HISS predicts that an As dangling bond (backed by two Ga and one As) with S in place of the As near the interface of Al2O3 on As-terminated GaAs(001) (in GaAs, 1.2 Å from the lower As-terminated GaAs(001)/Al2O3 interface (no. 2)) (remark: one site in one model; not checked against measurements) has a passivation reaction energy (negative if exothermic) exchanging atoms with orthorhombic S8 and grey As (Fermi level at mid-gap of GaAs) of -0.17 eV.